DFT results

Calculations on tetragonal CuHf4Sc in P4/mmm with DFT-PBEsol yield a resistivity ρ at 300 K of 85.9 μΩ·cm.
With DFT-r2SCAN, we obtain for tetragonal HfO2 (hafnium oxide) in P42/nmc (under uniaxial strain of +1.5% in the [001] direction) an elastic strain energy of 2.109 meV/atom and an applied uniaxial stress (σ > 0 for tension) of 4.380 GPa.
With PET-MAD-S 1.6 (machine-learned potential), we obtain for hexagonal molybdenum phosphide (under uniaxial strain of +2.4% in the [1-100] direction) a lowest zone-center optical phonon frequency (negative if imaginary) of 338.4 cm-1.
With WC, we obtain for rhombohedral Cu2NiLa in R-3m a volume per atom of 17.5 Å3/atom.
Calculations on BaMn2NAs in I4mm with v2-sregTM yield a theoretical band gap of 0.00 eV.
With DFT-PBEsol, we obtain for Pd2AuSn in Fm-3m a volume per atom of 16.5 Å3/atom.
Calculations on monoclinic ordered Mg0.25Cd0.25Zn0.5Se0.5S0.5 in C2 (-2.25% (001) biaxial strain, out-of-plane dimension fixed) with DFT-r2SCAN (remark: without LO-TO splitting) yield a top zone-centre optical mode of 386 cm-1.
Calculations on CdI2-type VI2 in P-3m1 (+3% uniaxial strain along [1-100]) with r2SCAN+D3(BJ) yield a net magnetization of 1.00 μB/atom.
Calculations on rhombohedral CdSbSe3 in R-3 with MACE-MPA-0+D3(BJ) (machine-learned potential) yield a lowest zone-center optical phonon frequency (negative if imaginary) of 34.55 cm-1.
Calculations on D022 Pd3V (-2% (001) biaxial strain) with DFT-PBEsol yield a lowest zone-center optical phonon frequency (negative if imaginary) of 150.9 cm-1.
With DFT (LDA), we obtain for CrAl3 in I4/mmm (remark: not the ground state) a net magnetization of 0.25 μB/atom.
Calculations on trigonal CdMg2O3 in P-3m1 (at 6 GPa) with PET-OMat-S (machine-learned potential) yield a Tr(κ_L)/3 at 300 K of 10.28 W/m-K, a κ_ph(300 K) perpendicular to the c axis of 11.42 W/m-K, a c-axis κ_lat at 300 K of 8.009 W/m-K and a direction-averaged lattice contribution to the thermal conductivity at 300 K with every element isotopically pure of 10.64 W/m-K.
Calculations on trigonal AlB5N6 in P3m1 with DFT-HSE06 yield a theoretical band gap of 4.87 eV.
With vdW-DF-cx, we obtain for tetragonal CuPdHfSi2 in I-4m2 (remark: without LO-TO splitting) a top zone-centre optical mode of 558 cm-1.
With DFT-HSE06, we obtain for trigonal Be2CaP2 in P-3m1 a theoretical band gap of 1.44 eV.
Calculations on cubic MnGe4 in Im-3m with OFR2 yield a density of states within about 0.2 eV of the Fermi energy of 0.541 states/eV per atom, an electron spin polarization in an energy window around E_F of 19.01 % and a maximum local spin moment of 2.713 μ_B.